Formula  Space group  System  experiment  Functional  Result
Cu3Sc3Sb4  I-43d  -  -  HSE06  computed minimum vertical gap between the valence and conduction bands 0.67 eV
Ge2Sb2Te5  P3m1  gap: HSE06, wavelength: 589, thickness: 500  Ge2Sb2Te5 (amorphous): refractive index = 3.9 (film, at 780 nm, 298 K)  an independent-particle absorption spectrum (r²SCAN, shifted to HSE06's gap)  computed energy of the absorption threshold above the fundamental gap 0.01 eV; polarization-dependent absorption edge shift 0.03 eV; linear absorption coefficient at a wavelength of 589 nm 98.43 per μm; theoretical maximum solar cell efficiency for a film 500 nm thick 10.3 %; refractive index n (λ = 589 nm) 5.12; 589 nm birefringence 1.856
berlinite-type BPO4  -  -  -  evGW0  computed electronic band gap 11.4 eV
RuMnSr2O6  I4/m  -  -  r²SCAN  current spin polarization along the optimal direction 0.0 %; largest altermagnetic splitting between spin-up and spin-down bands 0.00 eV; mean altermagnetic band splitting 0.000 eV
MgKH3  Pm-3m  -  -  r²SCAN  magnetization M 0.0 μB per atom
WLuN3  C2/c  -  -  r²SCAN+rVV10  mass density 9.60 g/cm^3; decomposition energy (negative if stable) 25 meV/atom; cohesive energy (E_coh) 6.68 eV atom⁻¹
ThAgNaS3  C2/m  -  -  r²SCAN+rVV10  mass density 5.55 g/cm^3; decomposition energy (negative if stable) 52 meV/atom; cohesive energy (E_coh) 4.83 eV atom⁻¹
Ir3Hf3B2As  P-6  -  -  r²SCAN  magnetization M 0.0 μB per atom
POIBr2  Pnma  -  -  r²SCAN+D4  heat of formation -0.8 eV atom⁻¹
Ge  F-43m  -  -  r²SCAN  magnetization M 0.0 μB per atom
MnK2OF4  P4/mmm  -  -  r²SCAN+U  computed electronic band gap 2.0 eV
NiNa4OF4  Pmmn  -  -  r²SCAN+U  magnetization M 0.0 μB per atom